GGA-PBEsol predicts that Hf0.5Zr0.5O2:(Mg,Ta) in the polar Pca2₁ phase, on 3.12% and 6.25% of cation sites respectively (cell and ions relaxed to zero stress, single Zr15Hf14Ta2MgO64 SQS cell, single-domain state, 1 along the long axis, 3 along P measured from the fluorite phase) (remark: not checked against measurements) has a d33 of -2.2 pm/V, a d31 of -3.0 pm/V, a d32 of -2.3 pm/V, a d15 of -3.0 pm/V, a d24 of 8.8 pm/V and an effective piezoelectric coefficient d33,f of a clamped film along c of -3.89 pm/V. r2SCAN+rVV10 gives sulfur-substituted Zn0.67Mg0.33O in the wurtzite structure at an anion-site concentration of 8.33% (0 GPa, Zn32Mg16O44S4 quasirandom supercell, single configuration, one polar domain) (remark: this method missed its lab check) a d33 of 13.9 pm/V, a d31 of -6.5 pm/V, a d15 of -11.3 pm/V and an effective piezoelectric coefficient d33,f of a clamped film along c of 7.13 pm/V. GGA-PBEsol gives Ho-doped polar orthorhombic HfO2 (Pca2₁) with Ho on 12.5% of cation sites and charge-compensating vacancies on 3.12% of O sites (cell and ions relaxed to zero stress, single Hf28Ho4O62 SQS cell, single-domain state, 1 along the long axis, 3 along P measured from the fluorite phase) (remark: not checked against measurements) a d33 of -1.0 pm/V, a d31 of 3.1 pm/V, a d32 of -3.5 pm/V, a d15 of 5.6 pm/V, a d24 of 9.5 pm/V and an effective piezoelectric coefficient d33,f of a clamped film along c of -1.35 pm/V. HSE06 hybrid DFT gives Hf0.5Zr0.5O2 (polar orthorhombic, No. 29) doped with Sc on 3.12% of cation sites and F on 1.56% of anion sites (cell and ions relaxed to zero stress, single Zr16Hf15ScO63F SQS cell, single-domain state, 1 along the long axis, 3 along P measured from the fluorite phase) (remark: not checked against measurements) a d33 of -1.5 pm/V, a d31 of -4.0 pm/V, a d32 of -2.0 pm/V, a d15 of -3.8 pm/V, a d24 of 6.0 pm/V and an effective piezoelectric coefficient d33,f of a clamped film along c of -3.21 pm/V.